DFT results

We ran transition-state theory on ωB97M-V//r2SCAN+rVV10 on the reaction [CH3O3S]* + HfCp(NMe2)3 → NMe2* + [CH3O3S]Hf(C5H5)(NMe2)2 (HfCp(NMe2)3 = (cyclopentadienyl)tris(dimethylamido)hafnium) at a full inhibitor layer of methanesulfonic acid (bound by MeSO3H + OH* → CH3SO3* + H2O; 3.4 per nm²), less one molecule per cell, on amorphous SiO2 with 4.1 OH per nm² (1.45 nm² cell, gas at 10 Pa) (remark: not checked against measurements; one patch of a glass that a learned potential made; the slab has a lower form; with estimated vibrations) and found that its log10(k/s⁻¹) from the adsorbed state at 250 °C is 4.0.